First-principles data

[DSH] pyrite FeS2 [Pa-3], at 15 GPa: calculated energy band gap = 2.23 eV
[DFT-PBEsol] W-Hg compound W₈Hg [I4/mmm], uniaxial strain ∥ [001]: +3.6%: calculated energy band gap = 0.00 eV
[rSCAN] lithium tantalum selenide Li₃TaSe₄ [P4̄3m]: calculated energy band gap = 2.91 eV
[mBEEF] CGe6Si [P3m1]: calculated energy band gap = 0.00 eV